DFT results

YGa3 in No. 12, neutral Y-on-Ga antisite defect (Y_{Ga}) (10-fold site), simulation box of 36 atoms
functional: PBEsol
electronic DOS in a window of about ±0.4 eV centered on the Fermi energy: 0.371 states/eV per atom

CoRh4 in No. 87
functional: PBEsol
cell volume per atom: 13.0 Å³/atom

Pb2SeTe in No. 10, (110) slab, 3.8-Å-thick slab
functional: PBEsol
E_vac − E_VBM: 4.20 eV

hexagonal Gd2O2S in P-3m1, (10-11) surface, 5.9 Å film
functional: r²SCAN
maximum local spin moment: 6.913 μ_B

Ga4TeSeS2, 2D sheet
functional: r²SCAN
remark: doubtful
E_vac − E_VBM: 5.81 eV

MgI2 in No. 156, Se on the I site (Se_{I}) (site 3 of 6), 1-in-24 replacement
functional: rVV10
computed largest eigenvalue gap in the neighborhood of the Fermi level: 2.630 eV
computed gap between the highest occupied and lowest unoccupied levels: 0.216 eV

Ra2ScPtO6 in No. 225, neutral vacancy on the Pt sublattice (V_{Pt}), 40-atom host supercell, chemical potentials taken from the elemental phases
functional: r²SCAN
ΔEf: 8.82 eV

HfNb3C2N2 in No. 8, (010) slab, 6.1-Å-thick slab
functional: PET-MAD-S 1.6 (machine-learned potential)
remark: doubtful: the cells may differ in a second way, such as a distortion that only some of them made, so their differences needn't come from the stated change
E_surf: 3.13 J m-2

huanzalaite (MgWO4), Er on the W site (Er_{W}), 1-in-4 replacement
functional: DD-RSH-CAM
computed gap between the highest occupied and lowest unoccupied levels: 1.639 eV
total spin moment per cell: 6 μ_B
maximum local spin moment: 3.018 μ_B

Pd4NiAlP in No. 123, Zn on the Pd site (Zn_{Pd}), 1-in-16 replacement
functional: r²SCAN
unit-cell parameter a: 3.888 Å
unit-cell parameter c: 6.509 Å
⟨d⟩ from the doped site to its 11 NNs: 2.643 Å
ΔV_atom/V_atom: 0.136 %

MnCo4 in I4/m, (110) surface, 3.9 Å film
functional: PBEsol+DMFT
largest long-lived d-shell local moment in the paramagnetic state: 3.608 μ_B
maximum short-time (τ = 0) d-shell moment: 3.748 μ_B

Cu2In3 in P-3m1, Sn substituting for In (11-fold site), 1 in 18
functional: PBEsol
energy of substitution: 0.10 eV

BaSrNi2O6 in No. 187
functional: r²SCAN
remark: doubtful: the cell and its end members may not have kept one structure
ΔE_mix vs. P63/mmc BaNiO3 and P63/mmc SrNiO3: 12.76 meV atom⁻¹

Ti2WMn3 in No. 123
functional: SevenNet-l3i5 (machine-learned potential)
bulk elastic modulus: 253 GPa

Mg3CdTe4 in No. 221
functional: PBEsol+SOC
electronic DOS in a window of about ±0.4 eV centered on the Fermi energy: 0.264 states/eV per atom
isotropic shear modulus μ (Hill approximation): 27.22 GPa
E_Hill: 69.42 GPa
Γ-point frequency of the computational cell's topmost phonon branch: 168.7 cm^-1
ΔE_mix vs. Fm-3m CdTe and Fm-3m MgTe: 8.233 meV atom⁻¹
VRH Poisson's ratio: 0.275

FePd6Zn5 in No. 12, (100) slab, 19.6-Å-thick slab
functional: r²SCAN+rVV10
computed E_gap: 0.00 eV

RbCoF3 in No. 123, Fe on the Co site (Fe_{Co}), 1-in-6 replacement
functional: PBEsol
electronic DOS in a window of about ±0.4 eV centered on the Fermi energy: 0.691 states/eV per atom
electron spin polarization in an energy window around EF: 0.16 %
total spin moment per cell: 1.385 μ_B
maximum local spin moment: 3.712 μ_B

CaAg2SiSe4 in No. 23, (100) slab, 7.0-Å-thick slab
functional: HISS
CBM depth below vacuum: 3.96 eV

PtAg4 in No. 87
functional: r²SCAN
E_form: -0.02 eV/atom

cubic UO2, N on the O site (N_{O}), 1-in-16 replacement
functional: HSE06
remark: doubtful: it includes the strain energy of another functional's geometry
energy of substitution: 0.45 eV

In2Al2N3P in No. 6, neutral vacancy on the Al sublattice (V_{Al}) (next to 3 N and 1 P), 32-atom host supercell, chemical potentials taken from the elemental phases
functional: MACE-MPA-0 (machine-learned potential)
ΔEf: 2.84 eV

CdHg2Zn2Te5 in No. 119
functional: HISS
computed Eg (direct): 1.247 eV

Ir3Zn2 in R-3m, (10-11) surface, 7.1 Å film
functional: PBEsol
mean nearest-neighbour distance: 2.547 Å
film thickness measured between the outermost atomic centers: 6.300 Å
shortest interatomic distance: 2.530 Å

Ni8Al in No. 139
functional: r²SCAN
magnetic moment per atom: 0.43 μ_B/atom

Ni2Ge in No. 194, As on the Ge site (As_{Ge}), 1-in-12 replacement
functional: HSE06
remark: doubtful: it includes the strain energy of another functional's geometry
energy of substitution: 0.16 eV

PtNi2Cu3 in Cm, (010) surface, 7.8 Å film
functional: HSE03
computed E_gap: 0.00 eV

Pt5Se6Te4 in P3m1, P substituting for Se (site 4 of 6), 1 in 18
functional: rVV10
energy of substitution: 0.14 eV

SnGe3O8 in No. 5, Bi on the Ge site (Bi_{Ge}) (site 2 of 2), 1-in-6 replacement
functional: BLYP
total spin moment per cell: 1.001 μ_B
maximum local spin moment: 0.244 μ_B

RhCo2Pt in No. 119, (100) slab, 5.5-Å-thick slab
functional: HSE06
remark: doubtful: it includes the strain energy of another functional's geometry
E_surf: 1.84 J m-2

Hf3Zr3MnSn2 in No. 189, As on the Sn site (As_{Sn}), 25% As doping
functional: r²SCAN+rVV10
electronic DOS in a window of about ±0.4 eV centered on the Fermi energy: 0.918 states/eV per atom

Sc2Se3 in No. 11, (010) slab, 7.6-Å-thick slab
functional: r²SCAN+D3(BJ)-ATM
E_vac − E_VBM: 6.10 eV

Y3Ag8 in No. 12, (001) slab, 10.9-Å-thick slab
functional: PBEsol
E_surf: 1.26 J m-2